First-principles data

Formula & Case & Functional & Remark & Result \\
\hline
chd adsorbed on Si-terminated hexagonal MoSi2(10-11) & chd: 1,3-cyclohexadiene & RPBE//rev-vdW-DF2 & the same calculation in rev-vdW-DF2 missed its lab check & adsorption energy (negative if bound) -0.42 eV; formation energy (against CH4(g) and H2(g)) 6.84 eV \\
reaction Rh(EtCp)(cod)(g) + 15 NH3(g) → Rh(s) + 15 HCN(g) + 51/2 H2(g) & cod: 1,5-cyclooctadiene & CCSD(T) with measured sublimation enthalpies & - & reaction enthalpy at 298 K 26.12 eV \\